Relaxed structures from a DFT study of a neutral Pb atom on Si's site in H-covered Si(001)-2×1, strained by −1.5% in its plane

They can include metastable forms and reference structures, such as a clean host or a free molecule. Learned potentials proposed many of the starting structures, and made any amorphous part.

A slab (H48PbSi223), relaxed in r2SCAN+rVV10 with the first 64 atoms held:
272
Lattice="15.1441 0 0 0 15.1441 0 0 0 32.5" pbc="T T F"
H 1.122 1.893 6
H 2.664 1.893 6
H 4.908 1.893 6
H 6.45 1.893 6
H 8.694 1.893 6
H 10.236 1.893 6
H 12.48 1.893 6
H 14.022 1.893 6
H 1.122 5.679 6
H 2.664 5.679 6
H 4.908 5.679 6
H 6.45 5.679 6
H 8.694 5.679 6
H 10.236 5.679 6
H 12.48 5.679 6
H 14.022 5.679 6
H 1.122 9.465 6
H 2.664 9.465 6
H 4.908 9.465 6
H 6.45 9.465 6
H 8.694 9.465 6
H 10.236 9.465 6
H 12.48 9.465 6
H 14.022 9.465 6
H 1.122 13.251 6
H 2.664 13.251 6
H 4.908 13.251 6
H 6.45 13.251 6
H 8.694 13.251 6
H 10.236 13.251 6
H 12.48 13.251 6
H 14.022 13.251 6
Si 0 1.893 6.98
Si 3.786 1.893 6.98
Si 7.572 1.893 6.98
Si 11.358 1.893 6.98
Si 0 5.679 6.98
Si 3.786 5.679 6.98
Si 7.572 5.679 6.98
Si 11.358 5.679 6.98
Si 0 9.465 6.98
Si 3.786 9.465 6.98
Si 7.572 9.465 6.98
Si 11.358 9.465 6.98
Si 0 13.251 6.98
Si 3.786 13.251 6.98
Si 7.572 13.251 6.98
Si 11.358 13.251 6.98
Si 0 0 8.354
Si 3.786 0 8.354
Si 7.572 0 8.354
Si 11.358 0 8.354
Si 0 3.786 8.354
Si 3.786 3.786 8.354
Si 7.572 3.786 8.354
Si 11.358 3.786 8.354
Si 0 7.572 8.354
Si 3.786 7.572 8.354
Si 7.572 7.572 8.354
Si 11.358 7.572 8.354
Si 0 11.358 8.354
Si 3.786 11.358 8.354
Si 7.572 11.358 8.354
Si 11.358 11.358 8.354
Si 1.893 0.003 9.721
Si 5.679 0 9.73
Si 9.465 0.001 9.723
Si 13.251 0 9.73
Si 1.893 3.786 9.722
Si 5.679 3.786 9.73
Si 9.465 3.786 9.723
Si 13.251 3.786 9.73
Si 1.893 7.572 9.722
Si 5.679 7.572 9.73
Si 9.465 7.572 9.723
Si 13.251 7.572 9.73
Si 1.893 11.356 9.721
Si 5.679 11.358 9.73
Si 9.465 11.357 9.723
Si 13.251 11.358 9.73
Si 1.893 1.895 11.094
Si 5.678 1.893 11.107
Si 9.465 1.893 11.094
Si 13.252 1.893 11.107
Si 1.893 5.679 11.092
Si 5.679 5.679 11.107
Si 9.465 5.679 11.094
Si 13.252 5.679 11.107
Si 1.893 9.463 11.094
Si 5.678 9.465 11.107
Si 9.465 9.465 11.094
Si 13.252 9.465 11.107
Si 1.893 13.251 11.084
Si 5.678 13.251 11.106
Si 9.465 13.251 11.092
Si 13.252 13.251 11.106
Si 0.008 1.894 12.475
Si 3.778 1.895 12.475
Si 7.579 1.893 12.474
Si 11.351 1.893 12.474
Si 0.009 5.679 12.474
Si 3.777 5.679 12.474
Si 7.579 5.679 12.474
Si 11.351 5.679 12.474
Si 0.008 9.463 12.475
Si 3.778 9.464 12.475
Si 7.579 9.465 12.474
Si 11.351 9.465 12.474
Si 0.014 13.251 12.468
Si 3.772 13.251 12.468
Si 7.58 13.251 12.472
Si 11.35 13.251 12.472
Si 7.583 -0.001 13.847
Si 11.347 -0.001 13.847
Si 7.583 3.786 13.849
Si 11.347 3.787 13.849
Si 7.583 7.572 13.849
Si 11.347 7.572 13.849
Si 0.019 11.36 13.844
Si 3.767 11.361 13.844
Si 7.583 11.359 13.847
Si 11.347 11.359 13.847
Si 0.019 15.141 13.844
Si 3.767 15.142 13.844
Si 0.013 3.788 13.85
Si 3.773 3.788 13.85
Si 0.013 7.57 13.85
Si 3.773 7.57 13.85
Si 9.465 0 15.246
Si 5.678 3.787 15.2
Si 9.465 3.785 15.246
Si 13.252 3.787 15.2
Si 5.678 7.571 15.2
Si 9.465 7.573 15.246
Si 13.252 7.571 15.2
Si 5.671 11.366 15.189
Si 9.465 11.358 15.246
Si 13.259 11.365 15.189
Si 5.672 15.137 15.189
Si 13.259 15.137 15.189
Si 1.893 0.003 15.253
Si 1.893 3.788 15.252
Si 1.893 7.57 15.252
Si 1.893 11.355 15.253
Si 5.666 1.883 16.549
Si 13.264 1.883 16.549
Si 5.666 9.475 16.549
Si 13.264 9.475 16.549
Si 1.893 1.898 16.641
Si 9.465 1.893 16.63
Si 1.893 5.679 16.64
Si 5.68 5.679 16.571
Si 9.465 5.679 16.629
Si 13.25 5.679 16.571
Si 1.893 9.46 16.641
Si 9.465 9.465 16.63
Si 1.893 13.251 16.633
Si 5.675 13.251 16.563
Si 9.465 13.251 16.63
Si 13.255 13.251 16.563
Si 3.824 1.897 17.98
Si 7.52 1.879 17.951
Si 11.41 1.879 17.951
Si 15.106 1.897 17.98
Si 3.823 5.679 17.982
Si 7.543 5.679 17.976
Si 11.387 5.679 17.976
Si 15.107 5.679 17.982
Si 3.824 9.461 17.98
Si 7.52 9.479 17.951
Si 11.41 9.479 17.951
Si 15.106 9.461 17.98
Si 3.819 13.251 17.975
Si 7.536 13.251 17.969
Si 11.395 13.251 17.969
Si 15.111 13.251 17.975
Si 7.522 -0.001 19.345
Si 11.409 -0.001 19.345
Si 7.498 3.765 19.324
Si 11.432 3.765 19.324
Si 7.498 7.593 19.324
Si 11.432 7.593 19.324
Si 7.522 11.36 19.345
Si 11.409 11.359 19.345
Si 3.835 0.001 19.35
Si 15.095 0.001 19.351
Si 3.845 3.79 19.363
Si 15.085 3.79 19.363
Si 3.845 7.568 19.363
Si 15.085 7.568 19.363
Si 3.835 11.357 19.351
Si 15.095 11.357 19.35
Si 9.465 3.626 20.521
Si 9.465 7.732 20.521
Si 1.893 0.001 20.629
Si 1.893 3.783 20.627
Si 1.893 7.575 20.627
Si 1.893 11.357 20.629
Si 9.465 11.381 20.622
Si 9.465 15.121 20.622
Si 5.68 0 20.817
Si 13.25 0 20.817
Si 5.691 3.793 20.843
Si 13.239 3.793 20.843
Si 5.691 7.565 20.843
Si 13.239 7.565 20.843
Si 5.68 11.358 20.817
Si 13.25 11.358 20.817
Si 9.465 1.846 21.969
Si 1.893 1.893 21.971
Si 1.893 5.679 21.958
Pb 9.465 5.679 22.034
Si 1.893 9.465 21.971
Si 9.465 9.512 21.969
Si 1.893 13.251 21.968
Si 9.465 13.251 21.966
Si 5.681 1.889 22.232
Si 13.249 1.889 22.232
Si 5.681 9.469 22.232
Si 13.249 9.469 22.232
Si 5.679 13.251 22.224
Si 13.251 13.251 22.224
Si 5.677 5.679 22.28
Si 13.253 5.679 22.28
Si 0.103 1.893 23.48
Si 3.683 1.893 23.48
Si 7.68 1.897 23.479
Si 11.25 1.897 23.479
Si 0.126 5.679 23.472
Si 3.66 5.679 23.472
Si 0.103 9.465 23.48
Si 3.683 9.465 23.48
Si 7.68 9.461 23.479
Si 11.25 9.461 23.479
Si 0.103 13.251 23.476
Si 3.683 13.251 23.476
Si 7.676 13.251 23.472
Si 11.254 13.251 23.472
Si 7.514 5.679 23.759
Si 11.416 5.679 23.759
Si 0.694 -0.001 24.72
Si 3.092 -0.001 24.72
Si 0.695 3.786 24.722
Si 3.091 3.786 24.722
Si 0.695 7.572 24.722
Si 3.091 7.572 24.722
Si 0.694 11.359 24.72
Si 3.092 11.359 24.72
Si 8.265 11.36 24.716
Si 10.664 11.36 24.716
Si 8.266 15.142 24.716
Si 10.665 15.142 24.716
Si 8.255 3.738 24.82
Si 10.675 3.738 24.82
Si 8.255 7.62 24.82
Si 10.675 7.62 24.82
H 0.128 3.792 26.103
H 3.658 3.792 26.103
H 0.128 7.566 26.103
H 3.658 7.566 26.103
H 0.134 11.361 26.104
H 3.652 11.362 26.104
H 7.705 11.36 26.099
H 11.225 11.36 26.099
H 0.134 15.141 26.104
H 3.652 15.141 26.104
H 7.705 15.142 26.1
H 11.225 15.143 26.099
H 7.752 3.558 26.215
H 11.179 3.558 26.215
H 7.752 7.8 26.215
H 11.179 7.801 26.215

A slab (H48PbSi223), relaxed in r2SCAN+rVV10 with the first 64 atoms held:
272
Lattice="15.1441 0 0 0 15.1441 0 0 0 32.5" pbc="T T F"
H 1.122 1.893 6
H 2.664 1.893 6
H 4.908 1.893 6
H 6.45 1.893 6
H 8.694 1.893 6
H 10.236 1.893 6
H 12.48 1.893 6
H 14.022 1.893 6
H 1.122 5.679 6
H 2.664 5.679 6
H 4.908 5.679 6
H 6.45 5.679 6
H 8.694 5.679 6
H 10.236 5.679 6
H 12.48 5.679 6
H 14.022 5.679 6
H 1.122 9.465 6
H 2.664 9.465 6
H 4.908 9.465 6
H 6.45 9.465 6
H 8.694 9.465 6
H 10.236 9.465 6
H 12.48 9.465 6
H 14.022 9.465 6
H 1.122 13.251 6
H 2.664 13.251 6
H 4.908 13.251 6
H 6.45 13.251 6
H 8.694 13.251 6
H 10.236 13.251 6
H 12.48 13.251 6
H 14.022 13.251 6
Si 0 1.893 6.98
Si 3.786 1.893 6.98
Si 7.572 1.893 6.98
Si 11.358 1.893 6.98
Si 0 5.679 6.98
Si 3.786 5.679 6.98
Si 7.572 5.679 6.98
Si 11.358 5.679 6.98
Si 0 9.465 6.98
Si 3.786 9.465 6.98
Si 7.572 9.465 6.98
Si 11.358 9.465 6.98
Si 0 13.251 6.98
Si 3.786 13.251 6.98
Si 7.572 13.251 6.98
Si 11.358 13.251 6.98
Si 0 0 8.354
Si 3.786 0 8.354
Si 7.572 0 8.354
Si 11.358 0 8.354
Si 0 3.786 8.354
Si 3.786 3.786 8.354
Si 7.572 3.786 8.354
Si 11.358 3.786 8.354
Si 0 7.572 8.354
Si 3.786 7.572 8.354
Si 7.572 7.572 8.354
Si 11.358 7.572 8.354
Si 0 11.358 8.354
Si 3.786 11.358 8.354
Si 7.572 11.358 8.354
Si 11.358 11.358 8.354
Si 1.893 0 9.723
Si 5.679 0 9.728
Si 9.465 0 9.723
Si 13.251 0 9.723
Si 1.893 3.785 9.724
Si 5.679 3.786 9.73
Si 9.465 3.785 9.724
Si 13.251 3.785 9.729
Si 1.893 7.572 9.724
Si 5.679 7.572 9.729
Si 9.465 7.572 9.724
Si 13.251 7.572 9.728
Si 1.893 11.359 9.724
Si 5.679 11.359 9.73
Si 9.465 11.359 9.724
Si 13.251 11.359 9.729
Si 1.894 1.892 11.095
Si 5.679 1.892 11.105
Si 9.464 1.892 11.095
Si 13.251 1.888 11.1
Si 1.893 5.679 11.095
Si 5.679 5.679 11.106
Si 9.465 5.679 11.095
Si 13.251 5.679 11.104
Si 1.893 9.466 11.095
Si 5.679 9.465 11.106
Si 9.465 9.466 11.095
Si 13.251 9.465 11.105
Si 1.894 13.252 11.095
Si 5.679 13.253 11.105
Si 9.464 13.252 11.095
Si 13.251 13.256 11.1
Si 0.003 1.886 12.47
Si 3.781 1.891 12.475
Si 7.577 1.891 12.475
Si 11.355 1.887 12.47
Si 0.006 5.678 12.474
Si 3.78 5.679 12.474
Si 7.579 5.678 12.474
Si 11.352 5.679 12.474
Si 0.006 9.465 12.474
Si 3.78 9.466 12.474
Si 7.578 9.466 12.474
Si 11.352 9.466 12.474
Si 0.003 13.257 12.47
Si 3.781 13.253 12.475
Si 7.577 13.253 12.475
Si 11.355 13.258 12.47
Si 0.003 3.778 13.839
Si 3.776 3.785 13.848
Si 7.582 3.784 13.848
Si 11.355 3.779 13.839
Si 0.01 7.572 13.849
Si 3.774 7.572 13.848
Si 7.584 7.572 13.848
Si 11.348 7.572 13.849
Si 0.003 11.365 13.839
Si 3.776 11.36 13.848
Si 7.582 11.36 13.848
Si 11.355 11.366 13.839
Si 0.012 0 13.854
Si 3.777 0 13.854
Si 7.581 0 13.854
Si 11.346 0 13.854
Si 5.679 0 15.211
Si 13.251 0 15.206
Si 1.883 3.772 15.229
Si 5.679 3.785 15.205
Si 9.475 3.772 15.229
Si 13.251 3.785 15.203
Si 1.892 7.572 15.245
Si 5.679 7.572 15.2
Si 9.466 7.572 15.245
Si 13.251 7.572 15.204
Si 1.883 11.372 15.229
Si 5.679 11.359 15.205
Si 9.475 11.372 15.229
Si 13.251 11.359 15.203
Si 1.896 0 15.254
Si 9.462 0 15.254
Si 1.898 1.895 16.635
Si 5.679 1.895 16.578
Si 9.46 1.895 16.635
Si 13.251 1.894 16.572
Si 1.877 5.659 16.605
Si 5.679 5.681 16.569
Si 9.481 5.659 16.605
Si 13.251 5.679 16.572
Si 1.877 9.485 16.605
Si 5.679 9.463 16.569
Si 9.481 9.485 16.605
Si 13.251 9.465 16.572
Si 1.898 13.249 16.635
Si 5.679 13.249 16.578
Si 9.46 13.249 16.635
Si 13.251 13.25 16.572
Si 3.794 5.65 17.944
Si 7.564 5.651 17.944
Si 3.794 9.493 17.944
Si 7.565 9.494 17.944
Si 3.822 1.896 17.989
Si 7.536 1.897 17.989
Si 11.388 1.896 17.975
Si 15.115 1.896 17.975
Si 11.389 5.68 17.976
Si 15.114 5.68 17.976
Si 11.389 9.464 17.976
Si 15.114 9.464 17.976
Si 3.822 13.248 17.989
Si 7.536 13.248 17.989
Si 11.388 13.248 17.975
Si 15.115 13.249 17.975
Si 3.679 7.572 19.235
Si 7.679 7.572 19.235
Si 11.398 0 19.345
Si 15.104 0 19.345
Si 3.838 0 19.365
Si 7.521 0 19.365
Si 3.836 3.791 19.37
Si 7.523 3.791 19.37
Si 11.403 3.788 19.352
Si 15.099 3.789 19.352
Si 11.419 7.572 19.358
Si 15.083 7.572 19.358
Si 3.836 11.353 19.37
Si 7.523 11.354 19.37
Si 11.403 11.356 19.352
Si 15.099 11.356 19.352
Si 1.893 0 20.638
Si 9.465 0 20.638
Si 1.891 3.786 20.64
Si 9.467 3.786 20.64
Si 1.891 11.358 20.64
Si 9.467 11.358 20.64
Si 1.86 7.572 20.65
Si 9.499 7.572 20.651
Si 5.679 0 20.844
Si 13.251 0 20.795
Si 13.251 3.789 20.814
Si 13.251 7.572 20.815
Si 13.251 11.356 20.814
Si 5.679 3.755 20.85
Pb 5.679 7.572 20.87
Si 5.679 11.389 20.85
Si 1.891 1.894 21.98
Si 9.467 1.893 21.98
Si 1.905 5.672 21.992
Si 9.454 5.671 21.992
Si 1.905 9.473 21.992
Si 9.454 9.473 21.992
Si 1.892 13.251 21.98
Si 9.467 13.251 21.98
Si 13.251 1.885 22.205
Si 13.251 5.682 22.223
Si 13.251 9.463 22.223
Si 13.251 13.259 22.205
Si 5.679 1.877 22.257
Si 5.679 13.267 22.257
Si 5.679 5.501 22.415
Si 5.679 9.643 22.415
Si 0.087 1.886 23.469
Si 3.668 1.897 23.502
Si 7.69 1.897 23.503
Si 11.271 1.886 23.469
Si 0.098 5.677 23.484
Si 11.261 5.676 23.484
Si 0.098 9.468 23.484
Si 11.261 9.468 23.484
Si 3.669 13.247 23.503
Si 7.69 13.247 23.503
Si 0.087 13.258 23.469
Si 11.271 13.258 23.469
Si 3.649 5.64 23.564
Si 7.709 5.64 23.564
Si 3.649 9.504 23.564
Si 7.709 9.504 23.564
Si 0.674 0 24.721
Si 3.072 0 24.732
Si 8.286 0 24.732
Si 10.685 0 24.721
Si 0.633 3.771 24.735
Si 10.726 3.771 24.735
Si 0.679 7.572 24.731
Si 10.679 7.572 24.731
Si 0.633 11.373 24.735
Si 10.726 11.373 24.735
Si 3.023 3.753 24.786
Si 8.335 3.753 24.787
Si 3.081 7.572 24.764
Si 8.277 7.572 24.764
Si 3.023 11.391 24.786
Si 8.335 11.391 24.786
H 0.102 0 26.1
H 3.622 0 26.12
H 7.737 0 26.12
H 11.256 0 26.1
H 0.03 3.765 26.101
H 11.328 3.765 26.101
H 0.107 7.572 26.11
H 11.251 7.572 26.11
H 0.03 11.379 26.101
H 11.328 11.379 26.101
H 3.57 3.728 26.175
H 7.788 3.728 26.175
H 3.613 7.572 26.158
H 7.745 7.572 26.158
H 3.57 11.416 26.175
H 7.788 11.416 26.175

A slab (H48PbSi223), relaxed in r2SCAN+rVV10 with the first 64 atoms held:
272
Lattice="15.1441 0 0 0 15.1441 0 0 0 32.5" pbc="T T F"
H 1.122 1.893 6
H 2.664 1.893 6
H 4.908 1.893 6
H 6.45 1.893 6
H 8.694 1.893 6
H 10.236 1.893 6
H 12.48 1.893 6
H 14.022 1.893 6
H 1.122 5.679 6
H 2.664 5.679 6
H 4.908 5.679 6
H 6.45 5.679 6
H 8.694 5.679 6
H 10.236 5.679 6
H 12.48 5.679 6
H 14.022 5.679 6
H 1.122 9.465 6
H 2.664 9.465 6
H 4.908 9.465 6
H 6.45 9.465 6
H 8.694 9.465 6
H 10.236 9.465 6
H 12.48 9.465 6
H 14.022 9.465 6
H 1.122 13.251 6
H 2.664 13.251 6
H 4.908 13.251 6
H 6.45 13.251 6
H 8.694 13.251 6
H 10.236 13.251 6
H 12.48 13.251 6
H 14.022 13.251 6
Si 0 1.893 6.98
Si 3.786 1.893 6.98
Si 7.572 1.893 6.98
Si 11.358 1.893 6.98
Si 0 5.679 6.98
Si 3.786 5.679 6.98
Si 7.572 5.679 6.98
Si 11.358 5.679 6.98
Si 0 9.465 6.98
Si 3.786 9.465 6.98
Si 7.572 9.465 6.98
Si 11.358 9.465 6.98
Si 0 13.251 6.98
Si 3.786 13.251 6.98
Si 7.572 13.251 6.98
Si 11.358 13.251 6.98
Si 0 0 8.354
Si 3.786 0 8.354
Si 7.572 0 8.354
Si 11.358 0 8.354
Si 0 3.786 8.354
Si 3.786 3.786 8.354
Si 7.572 3.786 8.354
Si 11.358 3.786 8.354
Si 0 7.572 8.354
Si 3.786 7.572 8.354
Si 7.572 7.572 8.354
Si 11.358 7.572 8.354
Si 0 11.358 8.354
Si 3.786 11.358 8.354
Si 7.572 11.358 8.354
Si 11.358 11.358 8.354
Si 1.893 0 9.716
Si 5.68 0 9.73
Si 9.465 0 9.722
Si 13.251 0 9.73
Si 1.893 3.785 9.722
Si 5.679 3.786 9.73
Si 9.465 3.786 9.724
Si 13.251 3.785 9.73
Si 1.893 7.572 9.722
Si 5.679 7.572 9.73
Si 9.465 7.572 9.724
Si 13.251 7.572 9.73
Si 1.893 11.359 9.722
Si 5.679 11.359 9.73
Si 9.465 11.358 9.724
Si 13.251 11.358 9.73
Si 1.893 1.888 11.087
Si 5.68 1.892 11.107
Si 9.465 1.892 11.094
Si 13.25 1.892 11.107
Si 1.893 5.679 11.092
Si 5.679 5.679 11.107
Si 9.465 5.679 11.095
Si 13.251 5.679 11.107
Si 1.893 9.465 11.092
Si 5.679 9.465 11.107
Si 9.465 9.465 11.095
Si 13.251 9.465 11.107
Si 1.893 13.256 11.087
Si 5.68 13.252 11.107
Si 9.465 13.252 11.094
Si 13.25 13.252 11.107
Si 0.011 1.886 12.469
Si 3.775 1.887 12.469
Si 7.581 1.892 12.476
Si 11.349 1.892 12.476
Si 0.009 5.678 12.473
Si 3.777 5.679 12.473
Si 7.579 5.678 12.475
Si 11.351 5.679 12.475
Si 0.009 9.465 12.473
Si 3.777 9.466 12.473
Si 7.579 9.465 12.476
Si 11.351 9.466 12.476
Si 0.011 13.257 12.469
Si 3.775 13.258 12.469
Si 7.581 13.252 12.476
Si 11.35 13.252 12.476
Si 0.021 3.778 13.838
Si 3.765 3.779 13.838
Si 0.014 7.572 13.848
Si 3.772 7.572 13.848
Si 7.582 7.572 13.85
Si 11.348 7.572 13.85
Si 0.021 11.365 13.839
Si 3.765 11.366 13.839
Si 0.012 -0.001 13.853
Si 3.774 0 13.852
Si 7.584 0 13.854
Si 11.346 0 13.854
Si 7.585 3.785 13.85
Si 11.346 3.785 13.85
Si 7.585 11.359 13.85
Si 11.346 11.359 13.85
Si 5.68 0 15.206
Si 13.25 0 15.206
Si 1.893 3.785 15.25
Si 5.667 3.771 15.183
Si 13.263 3.771 15.183
Si 5.676 7.572 15.2
Si 9.465 7.572 15.246
Si 13.254 7.572 15.2
Si 1.893 11.36 15.25
Si 5.667 11.373 15.183
Si 13.263 11.373 15.183
Si 1.893 0 15.252
Si 9.465 0 15.254
Si 9.465 3.789 15.253
Si 1.893 7.572 15.251
Si 9.465 11.355 15.253
Si 5.66 5.659 16.541
Si 13.27 5.658 16.541
Si 5.66 9.486 16.541
Si 13.27 9.486 16.541
Si 1.893 1.893 16.637
Si 5.679 1.894 16.571
Si 9.465 1.895 16.638
Si 13.252 1.894 16.571
Si 1.893 5.678 16.636
Si 9.465 5.686 16.637
Si 1.893 9.466 16.636
Si 9.465 9.459 16.637
Si 9.465 13.249 16.638
Si 1.893 13.251 16.637
Si 5.678 13.251 16.571
Si 13.251 13.25 16.571
Si 7.509 5.656 17.944
Si 11.421 5.655 17.944
Si 7.509 9.489 17.944
Si 11.421 9.489 17.944
Si 3.82 1.893 17.98
Si 7.538 1.897 17.981
Si 11.392 1.896 17.982
Si 15.11 1.893 17.98
Si 3.821 5.678 17.978
Si 15.109 5.678 17.978
Si 3.821 9.466 17.978
Si 15.109 9.466 17.979
Si 7.538 13.248 17.982
Si 11.392 13.247 17.982
Si 3.82 13.251 17.98
Si 15.11 13.251 17.98
Si 7.341 7.572 19.241
Si 11.589 7.572 19.241
Si 3.836 0 19.357
Si 7.523 0 19.355
Si 11.407 0 19.355
Si 15.094 0 19.357
Si 3.835 3.786 19.355
Si 7.523 3.79 19.362
Si 11.408 3.79 19.362
Si 15.095 3.786 19.355
Si 3.82 7.572 19.359
Si 15.11 7.572 19.359
Si 3.835 11.358 19.355
Si 7.523 11.355 19.362
Si 11.407 11.354 19.362
Si 15.095 11.358 19.356
Si 1.893 0 20.633
Si 9.465 0 20.633
Si 9.465 3.746 20.643
Si 1.893 3.786 20.632
Si 1.893 7.572 20.632
Pb 9.465 7.572 20.64
Si 1.893 11.359 20.632
Si 9.465 11.399 20.643
Si 5.681 0 20.826
Si 13.249 0 20.826
Si 5.678 3.784 20.827
Si 13.252 3.784 20.827
Si 5.641 7.572 20.841
Si 13.289 7.572 20.841
Si 5.678 11.36 20.828
Si 13.252 11.36 20.828
Si 1.893 1.893 21.974
Si 9.465 1.87 21.98
Si 1.893 5.679 21.971
Si 1.893 9.465 21.971
Si 1.893 13.251 21.974
Si 9.465 13.274 21.981
Si 9.465 5.506 22.123
Si 9.465 9.639 22.123
Si 5.682 1.893 22.237
Si 13.248 1.892 22.237
Si 5.688 5.669 22.246
Si 13.243 5.669 22.246
Si 5.688 9.475 22.246
Si 13.243 9.476 22.247
Si 5.682 13.252 22.237
Si 13.248 13.252 22.237
Si 0.104 1.893 23.483
Si 3.682 1.893 23.482
Si 7.679 1.892 23.492
Si 11.251 1.893 23.492
Si 0.105 5.678 23.482
Si 3.681 5.678 23.482
Si 0.105 9.467 23.482
Si 3.681 9.467 23.482
Si 0.104 13.251 23.483
Si 3.682 13.251 23.483
Si 7.679 13.251 23.492
Si 11.251 13.251 23.493
Si 7.65 5.638 23.57
Si 11.28 5.638 23.57
Si 7.65 9.507 23.57
Si 11.28 9.507 23.57
Si 0.694 0 24.726
Si 3.092 0 24.725
Si 8.265 0 24.732
Si 10.665 0 24.732
Si 0.694 3.785 24.726
Si 3.092 3.786 24.726
Si 0.694 7.572 24.724
Si 3.092 7.572 24.724
Si 8.265 7.572 24.745
Si 10.666 7.573 24.746
Si 0.694 11.358 24.727
Si 3.092 11.359 24.727
Si 8.259 3.747 24.805
Si 10.671 3.747 24.805
Si 8.26 11.397 24.806
Si 10.672 11.397 24.807
H 0.132 0 26.109
H 3.654 0 26.108
H 11.228 0 26.115
H 0.131 3.786 26.108
H 3.656 3.787 26.108
H 0.132 7.572 26.107
H 3.654 7.573 26.107
H 7.733 7.573 26.14
H 11.198 7.573 26.14
H 0.131 11.356 26.11
H 3.656 11.357 26.109
H 7.703 15.142 26.115
H 7.708 3.657 26.19
H 11.223 3.657 26.19
H 7.708 11.486 26.191
H 11.224 11.488 26.192
